First-principles data

Within rev-vdW-DF2//r2SCAN+rVV10, the reaction Ru(EtCp)2 → C14H17Ru* + H* (by C-H scission; Ru(EtCp)2 = bis(ethylcyclopentadienyl)ruthenium) at a full inhibitor layer of bis(dimethylamino)dimethylsilane (bound by SiMe2(NMe2)2 + H* → SiC4H12N* + C2H7N; 2.0 per nm²), less one molecule per cell, on Mo native oxide, modeled as a-MoO$_3$ with 4.1 OH/nm² (A = 1.46 nm² per cell) (remark: not checked against measurements; from a constrained structure, not a true saddle; one patch of a glass that a learned potential made; the adsorbed precursor is ionized, so this holds only at about one per cell) is found to have an activation barrier (from the adsorbed state) of 1.39 eV.

The reaction Cl* + MoO2Cl2 → MoO2Cl3* (bound by one of its O in the place of that Cl) on chlorinated ($\bar{1}$11) face of monoclinic-phase HfO$_2$ with 2.3 singly coordinated and 6.9 bridging Cl ligands per nm² (1.31 nm² slab cell, gas phase at 10 Pa) was studied in transition-state theory on r2SCAN+rVV10 (remark: this method missed its lab check on sticking probabilities; includes the strain of a crowded layer), where its Arrhenius activation energy of the reaction from the adsorbed state (250 °C) equals 0.61 eV, its log10 of the prefactor of the reaction from the adsorbed state in s⁻¹ (250 °C) equals 11.4, its log10 of the rate constant of the reaction from the adsorbed state in s⁻¹ (250 °C) equals 5.6, its log10 of the reverse rate constant in s⁻¹ (250 °C) equals 6.6 and its log10 of the forward rate per site in s⁻¹, ignoring the reverse reaction (250 °C) equals -3.2.

Within transition-state theory on rev-vdW-DF2//r2SCAN+rVV10, the reaction C4H9S* → C4H8 + SH* at a full inhibitor layer of butanethiol (bound by BuSH → C4H9S* + ½ H2; 6.1 per nm²) on bare W(110) slab (A = 1.48 nm² per cell) (remark: r2SCAN+rVV10 missed its lab check on layers' densities and losses; with estimated vibrations) is found to have a log10 of the rate constant of the forward reaction in s⁻¹ (250 °C) of -3.0.

The reaction [C2H5S]* + MoCl5 → Cl* + [C2H5S]MoCl4* at a full inhibitor layer of diethyl disulfide (bound by Et2S2 → 2 C2H5S*; 2.8 per nm²) on bare TiN(100) slab (1.78 nm² slab cell, gas phase at 10 Pa) was studied in transition-state theory on r2SCAN+rVV10 (remark: not checked against measurements; from a constrained structure, not a true saddle; its electronic state is in doubt; the adsorbed precursor is ionized, so this holds only at about one per cell; the product can fall back, so it assumes a further step that takes 1 s; the top may be a constrained point on the way into the layer; with estimated vibrations), where its log10 of the net rate per site in s⁻¹, ignoring competing reactions (250 °C) equals -2.0, its log10 of the net rate per site in s⁻¹, ignoring competing reactions (400 °C) equals -4.0 and its log10 of the net rate per site in s⁻¹, ignoring competing reactions (550 °C) equals -5.9.

The reaction RuO4 → RuO3* + O* at a full inhibitor layer of butyl(dimethylamino)dimethylsilane (bound by SiMe2(nBu)(NMe2) → SiC8H20N* + ½ H2; 1.3 per nm²), less one molecule per cell, on bare Cu(111) slab (A = 1.48 nm² per cell) was studied in r2SCAN+rVV10, where its reacting Ru-O distance at the transition state equals 2.66 Å, its reacting Ru-Cu distance at the transition state equals 2.58 Å and its reacting O-Cu distance at the transition state equals 1.87 Å.

Within rev-vdW-DF2//r2SCAN+rVV10, H2 adsorbed on amorphous WO3 with 4.1 OH per nm² (a model of tungsten's native oxide), carrying the product of O-H* + Ru(acac)2(CO)2 → O-Ru(acac)(CO)2* + Hacac (A = 1.46 nm² per cell) (remark: not checked against measurements; one patch of a glass that a learned potential made; the precursor's own reaction is doubtful) is found to have a molecular adsorption energy (negative if bound) of -0.08 eV.

The initial uptake of bis(1-dimethylamino-2-propoxo)copper with no inhibitor on bare Cu(111) vs. methylated a-SiO$_2$ as a SiOCH model (2.8 nm⁻² Si-CH$_3$, 1.4 nm⁻² OH) (P$_{prec}$ = 10 Pa) was studied in transition-state theory on rev-vdW-DF2//r2SCAN+rVV10 (no better than guessing on published processes) (remark: this method missed its lab check on sticking probabilities; first steps on ideal surfaces, not a film's selectivity; one patch of a glass that a learned potential made; the slab may have a lower form; this approach missed its lab check on selectivity; uptake on Cu(111) may be too high), where its log10 of the uptake rate on Cu(111) over that on SiOCH (150 °C) equals 0.4, its log10 of the uptake rate on Cu(111) over that on SiOCH (250 °C) equals 0.4 and its log10 of the uptake rate on Cu(111) over that on SiOCH (350 °C) equals 0.9.

Within r2SCAN+rVV10, the reaction MoH2(C5H5)* + H2 → MoH3* + CpH on amorphous Si3N4 with 4.3 NH2 and 4.3 NH per nm², carrying the product of N-H* + MoCp2H2 → N-MoH2(C5H5)* + CpH (A = 1.16 nm² per cell) (remark: not checked against measurements; a lower path may exist; includes a rearrangement of the surface; its edge-sharing tetrahedra may be unusually reactive; one patch of a glass that a learned potential made; the slab has a lower form) is found to have an activation barrier (from the adsorbed state) of 0.61 eV.

Within transition-state theory on HSE06-D3(BJ)//r2SCAN+rVV10, the reaction [C2H5O]* + Hf(NMe2)4 → NMe2* + [C2H5O]Hf(NMe2)3 (Hf(NMe2)4 = tetrakis(dimethylamido)hafnium) at a full inhibitor layer of ethanol (bound by EtOH + OH* → C2H5O* + H2O; 5.7 per nm²), less one molecule per cell, on OH-covered wurtzite CoO(0001) (5.7 bridging OH/nm²) as a model for the native oxide on Co (1.40 nm² slab cell, gas phase at 10 Pa) (remark: not checked against measurements; from a constrained structure, not a true saddle; in the adsorbed product the ligand only bridges to the surface; other bonds change too; with estimated vibrations) is found to have a log10 of the reverse rate constant in s⁻¹ (250 °C) of 6.8.

Within transition-state theory on HSE06-D3(BJ)//r2SCAN+rVV10, the reaction Si-H* + MoOCl4 → Si-(MoOCl4·H)* on Si(100)-(2×1):NH$_2$,H (one pair per dimer, NH$_2$ confined to one side of the dimer row) (1.18 nm² slab cell, gas phase at 10 Pa) (remark: r2SCAN+rVV10 missed its lab check on sticking probabilities; an electron probably moves on adsorption; with estimated vibrations) is found to have a log10 of the rate constant of the reaction from the adsorbed state in s⁻¹ (250 °C) of 1.5.

Within transition-state theory on HSE06-D3(BJ)//r2SCAN+rVV10, (ethylcyclopentadienyl)(pyrrolyl)ruthenium adsorbed on a full inhibitor layer of (dimethylamino)trimethylsilane (bound by SiMe3(NMe2) + H* → SiC3H9* + C2H7N; 2.8 per nm²), less one molecule per cell, on amorphous SiO$_2$ surface with an OH density of 4.1 nm⁻² (A = 1.45 nm² per cell) (remark: not checked against measurements; one patch of a glass that a learned potential made; the slab has a lower form; with estimated vibrations) is found to have a Arrhenius activation energy of molecular desorption (250 °C) of 0.67 eV, a log10 of the rate constant of molecular desorption in s⁻¹ (150 °C) of 9.9, a log10 of the rate constant of molecular desorption in s⁻¹ (250 °C) of 11.5 and a log10 of the rate constant of molecular desorption in s⁻¹ (350 °C) of 12.5.

Within rev-vdW-DF2//r2SCAN+rVV10, the reaction [C6H13S]* + MoO2Cl2 → Cl* + [C6H13S]MoO2Cl* at a full inhibitor layer of hexanethiol (bound by HexSH → C6H13S* + ½ H2; 5.9 per nm²) on bare Mo(110) (1.54 nm² cell) (remark: not checked against measurements; other bonds change too) is found to have a reaction energy (from the separated reactants to the adsorbed products) of -2.40 eV and a reaction energy (from the separated reactants to the separated products) of 0.96 eV.

Within r2SCAN+rVV10, the reaction Hf(NMe2)4 → C8H23HfN4* + H* (by C-H scission, on the surface's metal atoms; Hf(NMe2)4 = tetrakis(dimethylamido)hafnium) at a full inhibitor layer of bis(dimethylamino)dimethylsilane (bound by SiMe2(NMe2)2 → SiC4H12N* + C2H6N*; 1.3 per nm²) on distorted bare cubic TaN(100) surface (A = 1.54 nm² per cell) (remark: not checked against measurements; its electronic state is in doubt; the ideal slab's distortion is peculiar to this cell) is found to have a transition-state energy (relative to the separated reactants) of 0.46 eV, an activation barrier (from the adsorbed state) of 1.34 eV and a shift of the transition-state energy by the inhibitor (inhibited less uninhibited surface, each at its best site) of 3.89 eV.

Within RPBE//r2SCAN+rVV10, the reaction SiMe3(NMe2) → SiMe3* + NMe2* (SiMe3(NMe2) = (dimethylamino)trimethylsilane) on bare Rh(111) slab (A = 0.99 nm² per cell) (remark: r2SCAN+rVV10 missed its lab check on barriers; from a constrained structure, not a true saddle; its electronic state is in doubt; r2SCAN+rVV10's magnetism here may be an artefact) is found to have an activation barrier (from the adsorbed state) of 0.13 eV and a transition-state energy (relative to the separated reactants) of 0.77 eV.

Bis(ethylcyclopentadienyl)ruthenium adsorbed on a full inhibitor layer of butyltrihydroxysilane (bound by Si(nBu)(OH)3 → SiC4H11O3* + ½ H2; 5.1 per nm²) on bare Ru(0001) slab (A = 1.57 nm² per cell) was studied in transition-state theory on optB88-vdW//r2SCAN+rVV10 (remark: not checked against measurements; with estimated vibrations), where its Arrhenius activation energy of molecular desorption (250 °C) equals 0.76 eV, its log10 of the rate constant of molecular desorption in s⁻¹ (150 °C) equals 9.2, its log10 of the rate constant of molecular desorption in s⁻¹ (250 °C) equals 10.9 and its log10 of the rate constant of molecular desorption in s⁻¹ (350 °C) equals 12.1.

The reaction MoCl5 → MoCl4* + Cl* on bare tetragonal W$_2$N(001), β-Mo$_2$N-type (A = 1.46 nm² per cell) was studied in r2SCAN+rVV10 (remark: not checked against measurements; its electronic state is in doubt; the slab has a lower form), where its reaction energy (from the separated reactants to the adsorbed products, with the surface annealed) equals -8.01 eV.